Formula	Space group	System	Theory	Result
CsKNaBi	F-43m	temperature: 300	PET-OMAD, anharmonic (SCPH) (on a structure that the potential relaxed and DFT didn't)	lowest static phonon frequency in the supercell at room temperature (SCPH, machine-learned potential) 11 cm⁻¹; static frequency of the softest cell-doubling mode at room temperature (SCPH, machine-learned potential) 16 cm⁻¹; static frequency of the lowest Γ-point optical phonon, if polar, at room temperature from SCPH with a machine-learned potential 55 cm⁻¹; SCPH anharmonicity score at room temperature computed with a machine-learned interatomic potential 0.39; F_vib(300 K, SCPH, MLIP) -94.2 meV per atom; dynamical stabilization temperature (SCPH, machine-learned potential) 0.0 K
Th2SnPo	R-3m	temperature: 300	PET-MAD, anharmonic (SCPH), on a structure that the potential relaxed and DFT didn't	lowest static phonon frequency in the supercell at room temperature (SCPH, machine-learned potential) 20 cm⁻¹; static frequency of the softest cell-doubling mode at room temperature (SCPH, machine-learned potential) 26 cm⁻¹; anharmonicity score σ^A with quantum zero-point fluctuations at room temperature from SCPH using an MLIP 0.26; F_vib(300 K, SCPH, MLIP) -70.0 meV per atom; dynamical stabilization temperature (SCPH, machine-learned potential) 0.0 K